Computed values

Co(acac)3 adsorbed on Co/Si-terminated CoSi(100) precovered with 2.6 CH3 per nm², 1.56 nm² cell, acac: acetylacetonate; rev-vdW-DF2; shortest interfacial C–Co bond, adsorbate C to surface Co: 2.07 Å; shortest interfacial O–Si bond, adsorbate O to surface Si: 1.79 Å; shortest interfacial O–Co bond, adsorbate O to surface Co: 2.04 Å; longest C-C bond length in the adsorbate: 1.51 Å; max. Co-O bond length (adsorbate): 1.94 Å; max. C-O bond length (adsorbate): 1.44 Å